Computed values

SnSrTi2O6 (Amm2) by PBE -> calculated energy band gap 1.65 eV
K2O6BrCl (R3m), under uniaxial strain of +3.6% in the [1-100] direction by HSEsol -> calculated direct gap Eg,dir 5.843 eV
HfSeTe (P-6m2), using the MoSeTe cell parameters by LDA -> DOS within ~0.2 eV of EF 0.659 states/eV per atom
WMoS4 (P-6m2) by PBE+D3(BJ) -> average volume per atom 17.3 A^3/atom